Computed values

Crystal & Symmetry & System & Functional & Result & lab value \\
\hline
tetragonal TiIrPt2 & P4/mmm & - & r2SCAN & magnetization M 0.00 μB/atom & - \\
monoclinic KNiSnO4 & C2 & - & r2SCAN+U & largest site-resolved magnetic moment 1.67 μ_B; net magnetization 0.00 T; energy change from FM to the most stable non-FM ordering -2 meV per magnetic atom & - \\
tetragonal ZrOs2Si2 & P4/nmm & - & r2SCAN & magnetization M 0.00 μB/atom & - \\
tetragonal Ca(BH4)2 & I4/m & - & r2SCAN & magnetization M 0.00 μB/atom & - \\
NaMnF3 & Pnma & transition: Néel & r2SCAN+U fit to orders & θCW (fit to energies of magnetic configurations) -87 K; magnon bandwidth W from a fit to the energies of magnetic configurations 9 meV; spin-wave speed c from a spin model fitted to the energies of magnetic orderings 3.3 km/s & Curie-Weiss temperature -117 K (distorted perovskite, from high-temperature susceptibility) \\
hexagonal ThMn6Sn6 & P6/mmm & - & r2SCAN+rVV10 & cell volume per atom 19.8 A^3/atom & - \\
LiNi3C & Pm-3m & - & r2SCAN & D_calc 6.28 g cm⁻³; E_compound − E_competing phases 36 meV/atom; atomisation energy per atom 4.66 eV atom⁻¹; DOS(EF) 0.67 per eV per atom & - \\
orthorhombic Ba2YO2(AsO4) & Amm2 & - & HSE06 & cell volume per atom 15.4 A^3/atom & - \\
monoclinic CrVO4 & Cc & - & PBE & D_calc 4.58 g cm⁻³; E_compound − E_competing phases 50 meV/atom; atomisation energy per atom 5.82 eV atom⁻¹ & - \\
monoclinic Na2AgZnF6 & P2_1/c & - & r2SCAN & magnetization M 0.00 μB/atom & - \\
tetragonal GdReO4I2 & I-4m2 & - & r2SCAN & ΔEf -1.97 eV atom⁻¹ & - \\
rhombohedral Li3Co5O8 & R-3m & - & r2SCAN+U & calculated bandgap energy 1.88 eV & - \\
orthorhombic NbCoAl & Cmcm & - & r2SCAN & D_calc 6.99 g cm⁻³; E_compound − E_competing phases 77 meV/atom; atomisation energy per atom 5.29 eV atom⁻¹; DOS(EF) 0.71 per eV per atom & - \\
tetragonal Cs3AuSn4 & P-4m2 & - & HSE06 & calculated minimum direct band gap 1.00 eV & - \\
orthorhombic BaLu2ZnO5 & Immm & - & r2SCAN & D_calc 8.72 g cm⁻³; E_compound − E_competing phases 45 meV/atom; atomisation energy per atom 6.04 eV atom⁻¹ & - \\
tetragonal TlGaF4 & I4/mcm & - & PBE & ΔEf -2.37 eV atom⁻¹ & - \\
trigonal BiIrBr & P-3m1 & - & r2SCAN+D4 & cell volume per atom 26.6 A^3/atom & - \\
Cs7Mn2F11 & I4/mmm & - & r2SCAN+U & calculated bandgap energy 4.10 eV & - \\
rhombohedral Nb4Hg & R-3m & - & r2SCAN & D_calc 10.25 g cm⁻³; E_compound − E_competing phases 193 meV/atom; atomisation energy per atom 5.05 eV atom⁻¹; DOS(EF) 0.98 per eV per atom & - \\
cubic MnTiF6 & Fm-3m & - & r2SCAN+U & cell volume per atom 15.7 A^3/atom & - \\
triclinic NaTl2Fe3O6 & P1 & - & HSE06 & calculated minimum direct band gap 3.46 eV & - \\
monoclinic SrZnSi2N4 & P2_1 & - & r2SCAN & cell volume per atom 11.7 A^3/atom & - \\
monoclinic CaMnSi2O6 & C2 & - & r2SCAN & largest site-resolved magnetic moment 4.19 μ_B; net magnetization 0.00 T; energy change from FM to the most stable non-FM ordering -17 meV per magnetic atom & - \\
tetragonal LaRh2Be2 & I4/mmm & - & PBE & D_calc 7.52 g cm⁻³; E_compound − E_competing phases 79 meV/atom; atomisation energy per atom 5.14 eV atom⁻¹; DOS(EF) 0.39 per eV per atom & - \\